Simulation summary

ZnIr₂Sc₃(1 0 1) [P4/mmm, #123], 6.1 Å film | v2-sregTM | work function 3.63 eV
Pb4STeSe2 [P21/m] | HSE06 | formation energy -0.55 eV/atom
AgAu₂(1 0 0) [Cmcm, #63], 4.1 Å film | HSE06 | computed band gap 0.00 eV
Al₆Ga₂Sr [P4/mmm, #123], germanium-for-aluminum substitution (site 2 of 3), 1 in 24 | MACE-MPA-0 (machine-learned potential) | substitution energy 0.28 eV
La2SeSTe4, neutral Se vacancy in a sheet, 32-atom cell | HSE06 | density of states within about 0.4 eV of the Fermi level 0.206 states/eV per atom
Ga₂In₂S₅Se(1 0 0) [C2, #5], 9.3 Å film | HSE06 (remark: doubtful: the cells may differ in a second way, such as a distortion that only some of them made, so their differences needn't come from the stated change) | ionization potential 6.87 eV
Ge₅Si [R32, #155], tin-for-silicon substitution, 1 in 8 | PBEsol | substitution energy 0.25 eV
Pd7Al3 [C2/m] | MACE-MPA-0 (machine-learned potential) | formation energy -0.76 eV/atom
BiCu₂AgF₈ [I422, #97], neutral fluorine monovacancy, 24-atom cell, from the pure elements | SCAN+rVV10 (remark: doubtful: it includes the strain energy of another functional's geometry) | formation energy 4.00 eV
AlMoSr₄O₈ [Cmmm, #65] | r2SCAN (remark: doubtful: differences from other cells or methods may come from unequal k-meshes, smearings or other settings) | largest spin moment on one atom 0.587 μB
SnAg₅Sc₆(0 0 1) [Immm, #71], 14.4 Å film | r2SCAN | work function 3.72 eV
Rb2PbSnGeSe4 [Cm] | r2SCAN | electron effective mass 0.37 m_e
chalcopyrite CdGeAs2 [I-42d], S substituting for As, 1 in 16 | PET-OMat-S (machine-learned potential) | substitution energy -0.22 eV
NaY2AgSe4 [P2/m], neutral Ag-on-Y antisite (site 1 of 2), 32-atom cell | r2SCAN | mean outward shift of the defect site's first shell of neighbours 0.030 Å | largest shift of a host atom 0.181 Å
Hf₄S₃Se₄Te [P3m1, #156], zirconium-for-hafnium substitution (site 2 of 4), 1 in 12 | rVV10 | substitution energy -0.08 eV
1T-VS₂, tin-for-vanadium substitution, 1 in 9 | rVV10 | lattice constant a 3.346 Å | lattice constant c 5.706 Å | mean distance from the doped site to its 6 nearest neighbours 2.558 Å | change in volume per atom 4.267 %
BiMnCsCl₆(112̄0) [P312, #149], 6.8 Å film | HISS (remark: doubtful: it includes the strain energy of another functional's geometry) | surface energy 0.10 J/m2
GaPd₂Mg [P6₃/mmc, #194], aluminum-for-gallium substitution, 1 in 8 | r2SCAN | lattice constant a 4.255 Å | lattice constant c 8.439 Å | mean distance from the doped site to its 6 nearest neighbours 2.545 Å | change in volume per atom -0.068 %
Cu₃ScY₂ [P4/mmm, #123] | OFR2 | density of states within about 0.4 eV of the Fermi level 0.731 states/eV per atom
MnTa₃ [P4/mmm, #123] | HSE06 | density of states within about 0.2 eV of the Fermi level 0.483 states/eV per atom | mean Fermi velocity 6.931 10⁵ m/s
C40 TaGe₂(112̄0), 4.1 Å film | PBEsol (remark: doubtful) | density of states within about 0.2 eV of the Fermi level 0.546 states/eV per atom
PtNi₂F₈, (001) surface slab, about 8 Å thick (on the ordered crystal's own axes), with Br for the outermost F | r2SCAN | magnetic moment 0.36 μB/atom
Ga₉La₃Mg₂ [C2/m, #12], neutral gallium monovacancy (12-fold site), 28-atom cell | HSE06 | density of states within about 0.4 eV of the Fermi level 0.342 states/eV per atom
GePTe₃ [P2₁/m, #11] | revTPSS (remark: doubtful: it includes the strain energy of another functional's geometry) | formation energy 0.05 eV/atom